First-principles data

orthorhombic Sn$_2$Al$_2$PdIrY$_3$ (Amm2), 193Ir Mössbauer spectroscopy by r2SCAN meta-GGA -> quadrupolar splitting for Ir 4.32 mm/s, principal component of the electric field gradient at the iridium site 27.4 ×10²¹ V/m², EFG asymmetry parameter η at the Ir site 0.36
hexagonal Au$_2$PdMg$_3$La$_3$ (P$\bar{6}$2m), 197Au Mössbauer spectroscopy by r2SCAN meta-GGA -> quadrupolar splitting for Au 3.23 mm/s, principal component of the electric field gradient at the gold site 30.4 ×10²¹ V/m², EFG asymmetry parameter η at the Au site 0.00
monoclinic Au$_2$CuTe$_4$ (C2/m), 197Au Mössbauer spectroscopy by r2SCAN meta-GGA -> quadrupolar splitting for Au 0.23 mm/s, principal component of the electric field gradient at the gold site 2.07 ×10²¹ V/m², EFG asymmetry parameter η at the Au site 0.50
Cu3Au2Zn3 (Pmmm), 197Au Mössbauer spectrum by r2SCAN meta-GGA -> quadrupolar splitting for Au 0.63 mm/s, principal component of the electric field gradient at the gold site 5.29 ×10²¹ V/m², EFG asymmetry parameter η at the Au site 0.91
tetragonal AuNp$_2$Sb$_4$ (P$\bar{4}$m2), 197Au Mössbauer spectroscopy by r2SCAN+rVV10 -> quadrupolar splitting for Au -0.04 mm/s, principal component of the electric field gradient at the gold site -0.37 ×10²¹ V/m², EFG asymmetry parameter η at the Au site 0.00
monoclinic Au$_2$Ba$_6$HI$_3$ (C2/m), 197Au Mössbauer spectroscopy by r2SCAN+rVV10 -> quadrupolar splitting for Au -0.28 mm/s, principal component of the electric field gradient at the gold site -2.62 ×10²¹ V/m², EFG asymmetry parameter η at the Au site 0.15
monoclinic Pd$_2$IrSc$_8$ (C2/m), 193Ir Mössbauer spectroscopy by r2SCAN meta-GGA -> quadrupolar splitting for Ir -2.39 mm/s, principal component of the electric field gradient at the iridium site -14.7 ×10²¹ V/m², EFG asymmetry parameter η at the Ir site 0.59
rhombohedral Au$_2$Sr$_3$ (R$\bar{3}$), 197Au Mössbauer spectroscopy by r2SCAN meta-GGA -> quadrupolar splitting for Au -1.08 mm/s, principal component of the electric field gradient at the gold site -8.99 ×10²¹ V/m², EFG asymmetry parameter η at the Au site 0.92
Ag9Au2Sn (P4/mmm), 197Au Mössbauer spectrum by r2SCAN meta-GGA -> quadrupolar splitting for Au 0.16 mm/s, principal component of the electric field gradient at the gold site 1.54 ×10²¹ V/m², EFG asymmetry parameter η at the Au site 0.00
tetragonal In$_8$AuSr$_2$ (P4/mmm), 197Au Mössbauer spectroscopy by r2SCAN meta-GGA -> quadrupolar splitting for Au -0.11 mm/s
tetragonal IrLa$_2$CaBa (P4/mmm), 193Ir Mössbauer spectroscopy by r2SCAN meta-GGA -> quadrupolar splitting for Ir -5.76 mm/s, principal component of the electric field gradient at the iridium site -37.3 ×10²¹ V/m², EFG asymmetry parameter η at the Ir site 0.00
Y2Ir2In (Immm), 193Ir Mössbauer spectrum by r2SCAN meta-GGA -> quadrupolar splitting for Ir -3.95 mm/s, principal component of the electric field gradient at the iridium site -23.1 ×10²¹ V/m², EFG asymmetry parameter η at the Ir site 0.83